Calculated properties

formula	symmetry	system	theory	result
β-zinc diphosphide	-	P-site Si	r2SCAN, against HSE06's band edges	depth of the defect's deepest level from the nearer band edge 0.52 eV; acceptor level above the VBM 0.93 eV; classical energy barrier to non-radiative capture at the defect 1.19 eV; E_peak of the acceptor emission 0.79 eV
orthorhombic SbAsSe3	Pnma, No. 62	interstitial H atom	r2SCAN+rVV10, against HSE06's band edges	depth of the defect's deepest level from the nearer band edge 0.10 eV; depth of the donor charge transition level from the CBM 0.10 eV; acceptor level above the VBM 0.83 eV; H⁺ interstitial formation energy at the valence band edge 0.73 eV